DFT results

crystal; space group; theory; density [g/cm³]; mean distance to the nearest neighbour [Å]; lattice constant a [Å]; lattice constant b [Å]; lattice constant c [Å]; β of the conventional cell [°]
Ag8AuCu3; #12; r2SCAN; 10.87; 2.772; 9.366; 8.490; 4.884; 100.2